First-principles data

VW3Mo8 [Immm] by r²SCAN -> ωp 7.25 eV, rms Fermi velocity ⟨v_F²⟩^(1/2) 8.12 ×10⁵ m/s, product of electrical resistivity ρ and carrier mean free path λ 8.00 ×10⁻¹⁶ Ω m², ωp,min 7.21 eV, plasma frequency along the direction where it is highest 7.31 eV, ρ × λ (best axis) 7.73 ×10⁻¹⁶ Ω m²
GaNaF4 [Pbcn] by HSE -> computed smallest direct gap 7.88 eV, computed band gap with SOC 7.87 eV